ordered Hf₀.₆Ti₀.₄N (space group C2/m), carbon atom occupying a nitrogen lattice site (site 1 of 3), 1/15 substitution by GGA-PBE → lattice constant a 10.43 Å, lattice constant b 3.153 Å, lattice constant c 7.715 Å, mean distance from the doped site to its 6 nearest neighbours 2.183 Å, change in volume per atom 0.471 %
ordered In₀.₅Al₀.₅P₀.₅As₀.₅ (space group Pm) by GGA-PBEsol → lattice constant a 7.075 Å, lattice constant b 4.082 Å, lattice constant c 7.076 Å, density 4.268 g/cm³, mean distance to the nearest neighbour 2.441 Å, mean distance from As to its 4 nearest neighbours 2.529 Å
C1 Hf2 N2 Zr1 (space group Fmm2) by GGA-PBEsol → lattice constant a 4.546 Å, lattice constant b 4.547 Å, lattice constant c 13.69 Å, density 11.46 g/cm³, mean distance to the nearest neighbour 2.260 Å, mean distance from Zr to its 6 nearest neighbours 2.281 Å
Al2 Ga4 N3 P3 (space group P3m1), silicon atom occupying a gallium lattice site (site 1 of 4), 1/12 substitution by GGA-PBEsol → lattice constant a 3.507 Å, lattice constant c 17.34 Å, mean distance from the doped site to its nearest neighbour 1.763 Å, change in volume per atom 0.318 %
CsCl-type ScAl, gold atom occupying an aluminum lattice site, 1/16 substitution by r²SCAN → lattice constant a 3.375 Å, mean distance from the doped site to its 8 nearest neighbours 2.915 Å, change in volume per atom 0.519 %
C2 Si1 Ta1 (space group R3m) by GGA-PBE → lattice constant a 3.212 Å, lattice constant c 16.70 Å, density 7.784 g/cm³, mean distance to the nearest neighbour 1.969 Å, shortest distance between two atoms 1.930 Å
Na2 Ni1 O2 (space group Immm) by r²SCAN → lattice constant a 2.827 Å, lattice constant b 4.541 Å, lattice constant c 9.451 Å
ordered Hf₂.₅Zr₀.₅N₄ (space group I-4) by GGA-PBEsol (remark: doubtful) → lattice constant a 7.521 Å, lattice constant c 7.549 Å